{"formula": "hexagonal ZrTe2 (zirconium ditelluride)", "sg": "P63mc, hexagonal", "xc": "HSE06+D3(BJ)", "density of electronic states g(E) within roughly 0.4 eV on either side of the Fermi level [states/eV per atom]": 0.204}
{"formula": "cubic NbCo2 intermetallic", "sg": "Fd-3m, cubic", "case": "Mn substitutional on Nb, 1 in 8", "xc": "AM05", "density of electronic states g(E) within roughly 0.4 eV on either side of the Fermi level [states/eV per atom]": 1.476, "spin polarization near the Fermi level [%]": -10.26, "total magnetization of the cell [μ_B]": 8.698, "maximum atom-resolved spin moment [μ_B]": 3.009}
{"formula": "Y7Ga3N2", "sg": "P2/m", "case": "Cd substituting for Ga (16-fold site), 1 in 6", "xc": "HSE06", "density of electronic states g(E) within roughly 0.4 eV on either side of the Fermi level [states/eV per atom]": 0.375}
{"formula": "tetragonal IrCoNi4Al6 intermetallic", "sg": "I4mm, tetragonal", "case": "neutral Ni antisite on the Al site (next to 6 Al, 2 Co, 2 Ir and 4 Ni), 24-atom cell", "xc": "HISS", "density of electronic states g(E) within roughly 0.4 eV on either side of the Fermi level [states/eV per atom]": 0.335}
{"formula": "trigonal BiGa3Sb2Se6Te3", "sg": "P31m, trigonal", "xc": "rev-vdW-DF2", "density of electronic states g(E) within roughly 0.4 eV on either side of the Fermi level [states/eV per atom]": 0.177, "formation energy referenced to the P3m1 phases of GaSbSe2Te and GaBiSe2Te [meV/atom]": -0.276}
{"formula": "orthorhombic titanium nickel phosphide Ti4Ni2P3", "sg": "Amm2, orthorhombic", "case": "neutral vacant Ti site (site 3 of 3), 36-atom cell", "xc": "LDA", "density of electronic states g(E) within roughly 0.4 eV on either side of the Fermi level [states/eV per atom]": 0.655}
{"formula": "orthorhombic Pd14CuBi intermetallic", "sg": "Amm2, orthorhombic", "case": "neutral Cu antisite on the Pd site (site 6 of 7), 32-atom cell", "xc": "r2SCAN+SOC", "density of electronic states g(E) within roughly 0.4 eV on either side of the Fermi level [states/eV per atom]": 1.212}
{"formula": "monoclinic Mg2Au3Hg4 intermetallic", "sg": "C2/m, monoclinic", "xc": "r2SCAN-L", "density of electronic states g(E) within roughly 0.4 eV on either side of the Fermi level [states/eV per atom]": 0.273}
{"formula": "cubic lanthanum rhodium silicide LaRhSi", "sg": "P213, cubic", "case": "Sn substitutional on Si, 1 in 8", "xc": "vdW-DF2", "density of electronic states g(E) within roughly 0.4 eV on either side of the Fermi level [states/eV per atom]": 0.493}
{"formula": "ZrRh3Zn2", "sg": "P-3m1", "xc": "mTASK", "density of electronic states g(E) within roughly 0.4 eV on either side of the Fermi level [states/eV per atom]": 0.320}
{"formula": "tetragonal YRhAu2 intermetallic", "sg": "P4/mmm, tetragonal", "xc": "HSE06", "density of electronic states g(E) within roughly 0.4 eV on either side of the Fermi level [states/eV per atom]": 0.144}
{"formula": "trigonal titanium tin niobium sulfide TiSn3NbS10", "sg": "P3m1, trigonal", "case": "neutral S antisite on the Sn site (site 1 of 3), 45-atom cell", "xc": "LDA", "density of electronic states g(E) within roughly 0.4 eV on either side of the Fermi level [states/eV per atom]": 0.241}